{"formula": "KSnAsS₅", "sg": "Pbam, #55", "case": "T = 300 K", "xc": "r²SCAN+rVV10", "frequency below which phonons contribute 50% of κ_L in 100 nm grains [1/cm]": 30, "frequency below which phonons contribute 90% of κ_L in 100 nm grains [1/cm]": 224}
{"formula": "CsDyCdSe₃", "sg": "Cmcm, #63", "case": "T = 300 K", "xc": "r²SCAN+rVV10", "lattice thermal conductivity κ_L of an individual 100 nm crystallite along the a axis [W/mK]": 1.6, "single-grain lattice thermal conductivity κ_l (b axis, 100 nm grain) [W/mK]": 0.49, "lattice thermal conductivity κ_L of an individual 100 nm crystallite along the c axis [W/mK]": 1.1}
{"formula": "wurtzite AlP", "sg": "P6₃mc, #186", "xc": "r²SCAN", "highest phonon frequency ω_max [1/cm]": 498, "highest long-wavelength LO phonon frequency ω_LO [1/cm]": 498, "arithmetic mean of the phonon frequencies [1/cm]": 307, "θ_D (from mean phonon frequency) [K]": 589, "widest gap in the phonon density of states [1/cm]": 7, "zero-point energy [meV/atom]": 57.1, "measured": "AlP (F-43m): Debye temperature = 687 K (300 K); AlP (zincblende, F-43m): zone-centre LO phonon = 62.1 meV"}
{"formula": "BaCaSi", "sg": "Pnma, #62", "xc": "r²SCAN with spin–orbit coupling", "remark": "The undoped crystal's own electrons and holes change the coefficient by 10 μV/K or more up to 10¹⁹ per cm³ at 600 K and up to 10²⁰ at 900 K, and the second set's often at heavier doping and lower temperature too. Those values, of which some even have their sign reversed, hang on the gap, and on giving electrons and holes the same relaxation time. r2SCAN usually makes a gap too narrow. HSE06 gives these bands a gap of 0.68 eV", "undoped electrical conductivity over relaxation time at 300 K [×10¹⁸ per Ω m s]": 0.00033, "undoped electrical conductivity over relaxation time at 600 K [×10¹⁸ per Ω m s]": 0.068, "undoped electrical conductivity over relaxation time at 900 K [×10¹⁸ per Ω m s]": 0.51}
{"formula": "Mg₂(BO₃)F", "sg": "Pnma, #62", "case": "valence-band holes", "xc": "HSE06 with spin–orbit coupling", "remark": "The holes are so heavy that they may hop rather than move in bands, which the calculation assumes", "maximum PF/τ at 300 K [×10¹⁰ W/(m K² s)]": 16, "maximum PF/τ at 600 K [×10¹⁰ W/(m K² s)]": 15, "maximum PF/τ at 900 K [×10¹⁰ W/(m K² s)]": 14}
{"formula": "BiSnBS₄", "sg": "P2₁, #4", "xc": "r²SCAN+rVV10 and r²SCAN", "highest thickness-shear piezoelectric coupling K² [%]": 1.9, "maximum clamped-film piezoelectric constant e_31,f [C m⁻²]": 0.67, "energy-harvesting figure of merit FOM_max [GPa]": 0.97}
{"formula": "W₂C", "sg": "Pbcn, #60", "xc": "PBEsol with spin–orbit coupling", "plasma frequency [eV]": 4.3, "rms Fermi velocity [×10⁶ m/s]": 0.41, "ħω_ln [meV]": 19, "Allen–Dynes root-mean-square phonon frequency ω_2 [meV]": 32, "electron-phonon coupling constant λ times mean square phonon energy [meV²]": 750, "median phonon energy weighted by α²F(ω)/ω [meV]": 16}
{"formula": "Co₂Mn₃O₈", "sg": "Pmn2₁, #31", "xc": "r²SCAN+U", "ΔE_hull [meV/atom]": 0.0, "crystallographic density D_x [g/cm³]": 5.18, "measured": "density = 5.13 g/cm³ (orthorhombic)"}
{"formula": "HfTe₅", "sg": "Cmcm, #63", "case": "conduction electrons", "xc": "r²SCAN with spin–orbit coupling", "remark": "The undoped crystal's own electrons and holes change the coefficient by 10 μV/K or more up to 10¹⁹ per cm³ at 300 K, up to 10²⁰ at 600 K and up to 10²⁰ at 900 K, and the second set's often at heavier doping and lower temperature too. Those values hang on the gap, and on giving electrons and holes the same relaxation time. r2SCAN can close a real gap. HSE06 gives these bands a gap of 0.06 eV", "thermoelectric power (TEP) at 600 K with doping of 1e+18 per cubic centimetre [μV K⁻¹]": -79, "thermoelectric power (TEP) at 600 K with doping of 1e+19 per cubic centimetre [μV K⁻¹]": -107, "thermoelectric power (TEP) at 600 K with doping of 1e+20 per cubic centimetre [μV K⁻¹]": -215, "thermoelectric power (TEP) at 600 K with doping of 1e+21 per cubic centimetre [μV K⁻¹]": -98}
{"formula": "Ca₂NiF₆", "sg": "P4₂/mnm, #136", "xc": "r²SCAN+U", "remark": "without LO-TO splitting", "maximum zone-center phonon frequency (no LO-TO splitting) [1/cm]": 491}
{"formula": "BiCuSe2", "sg": "Pnma", "case": "electrons", "xc": "HSE06 with spin–orbit coupling", "thermoelectric power (TEP) at 900 K with doping of 1e+18 per cubic centimetre [μV K⁻¹]": -242, "thermoelectric power (TEP) at 900 K with doping of 1e+19 per cubic centimetre [μV K⁻¹]": -478, "thermoelectric power (TEP) at 900 K with doping of 1e+20 per cubic centimetre [μV K⁻¹]": -342, "thermoelectric power (TEP) at 900 K with doping of 1e+21 per cubic centimetre [μV K⁻¹]": -156}
{"formula": "Na₆CaI₈", "sg": "Fm3̄m, #225", "case": "T = 300 K", "xc": "r²SCAN+rVV10", "lattice thermal conductivity (k_L) [W/mK]": 0.90, "κ_L (isotopically pure) [W/mK]": 0.90, "lattice thermal conductivity including grain-boundary scattering (100 nm grains) [W/mK]": 0.73, "phonon thermal diffusivity [mm²/s]": 0.77, "constant-volume heat capacity [MJ/(m³ K)]": 1.17, "heat-capacity-weighted relative anharmonic linewidth (% of phonon frequency)": 6.4}
{"formula": "Ag₃(AsO₄)₂", "sg": "P2₁/c, #14", "case": "T = 300 K", "xc": "r²SCAN", "percentage ratio of third-order to harmonic forces under classical thermal sampling": 19, "percentage contribution of four-phonon processes to the scattering of heat-carrying phonons": 26, "coherences' conductivity κ_C as a percentage of total lattice thermal conductivity": 23}
{"formula": "double perovskite Ba₂ScSbO₆", "case": "T = 600 K", "xc": "r²SCAN", "percentage ratio of third-order to harmonic forces under classical thermal sampling": 21, "percentage contribution of four-phonon processes to the scattering of heat-carrying phonons": 12, "coherences' conductivity κ_C as a percentage of total lattice thermal conductivity": 10}
{"formula": "CrHfTaO₆", "sg": "P4₂nm, #102", "case": "T = 600 K", "xc": "r²SCAN+U", "phononic part of the thermal conductivity for heat flow along the crystallographic a axis [W/mK]": 5.2, "lattice thermal conductivity κ_l in the b direction [W/mK]": 5.2, "κ_L along c [W/mK]": 5.6}
{"formula": "zavaritskite (BiOF)", "case": "conduction electrons", "xc": "HSE06 with spin–orbit coupling", "maximum PF/τ at 300 K [×10¹⁰ W/(m K² s)]": 3.4, "maximum PF/τ at 600 K [×10¹⁰ W/(m K² s)]": 9.2, "maximum PF/τ at 900 K [×10¹⁰ W/(m K² s)]": 18}
{"formula": "monoclinic BaBiO₃", "sg": "C2/m, #12", "xc": "HSE06 with spin–orbit coupling", "undoped electrical conductivity over relaxation time at 600 K [×10¹⁸ per Ω m s]": 0.038, "undoped electrical conductivity over relaxation time at 900 K [×10¹⁸ per Ω m s]": 0.44}
{"formula": "Ca₃BiO₃Cl₃", "sg": "Pnma, #62", "case": "T = 300 K", "xc": "r²SCAN", "wavenumber below which vibrational modes carry 50% of the heat current [1/cm]": 58, "wavenumber below which vibrational modes carry 90% of the heat current [1/cm]": 375}
{"formula": "Cu2Ge3O8", "sg": "C2/m", "xc": "r²SCAN and HSE06", "optical permittivity ε_opt": 3.88, "ionic dielectric constant": 6.67, "index of refraction (n)": 1.97, "Δn": 0.142, "reflectance in the transparent region below the gap": 0.107, "electronic polarizability [Å³ per formula unit]": 15.7}
{"formula": "AuOF", "sg": "R-3", "xc": "r²SCAN", "rms thermal displacement of Au atoms parallel to c at 298 K [Å]": 0.108, "r.m.s. amplitude of thermal vibration of Au transverse to the c-axis at T = 298 K [Å]": 0.106, "rms thermal displacement of O atoms parallel to c at 298 K [Å]": 0.117, "r.m.s. amplitude of thermal vibration of O transverse to the c-axis at T = 298 K [Å]": 0.114, "rms thermal displacement of F atoms parallel to c at 298 K [Å]": 0.139, "r.m.s. amplitude of thermal vibration of F transverse to the c-axis at T = 298 K [Å]": 0.190}
{"formula": "YPSe₂S₂", "sg": "P1̄, #2", "case": "conduction electrons", "xc": "r²SCAN with spin–orbit coupling", "maximum PF/τ at 300 K [×10¹⁰ W/(m K² s)]": 8.7, "maximum PF/τ at 600 K [×10¹⁰ W/(m K² s)]": 19, "maximum PF/τ at 900 K [×10¹⁰ W/(m K² s)]": 28}
{"formula": "CuCo(PO₄)₂", "sg": "P2₁/m, #11", "xc": "r²SCAN+U and HSE06", "band center of the strongest IR absorption [1/cm]": 882, "intensity of the strongest IR band [km/mol]": 3391, "total IR intensity [km/mol]": 13565, "highest polar LO phonon frequency [1/cm]": 1209}
{"formula": "olivine Mg₂SiO₄", "case": "conduction electrons", "xc": "HSE06 with spin–orbit coupling", "thermoelectric power (TEP) at 900 K with doping of 1e+18 per cubic centimetre [μV K⁻¹]": -526, "thermoelectric power (TEP) at 900 K with doping of 1e+19 per cubic centimetre [μV K⁻¹]": -330, "thermoelectric power (TEP) at 900 K with doping of 1e+20 per cubic centimetre [μV K⁻¹]": -150}
{"formula": "delafossite CuGaO2", "sg": "R-3m", "case": "holes", "xc": "r²SCAN with spin–orbit coupling", "remark": "The undoped crystal's own electrons and holes change the coefficient by 10 μV/K or more up to 10¹⁸ per cm³ at 900 K, and the second set's often at heavier doping and lower temperature too. Those values hang on the gap, and on giving electrons and holes the same relaxation time. r2SCAN usually makes a gap too narrow. HSE06 gives these bands a gap of 2.43 eV", "thermoelectric power (TEP) at 300 K with doping of 1e+18 per cubic centimetre [μV K⁻¹]": 800, "thermoelectric power (TEP) at 300 K with doping of 1e+19 per cubic centimetre [μV K⁻¹]": 602, "thermoelectric power (TEP) at 300 K with doping of 1e+20 per cubic centimetre [μV K⁻¹]": 404, "thermoelectric power (TEP) at 300 K with doping of 1e+21 per cubic centimetre [μV K⁻¹]": 206}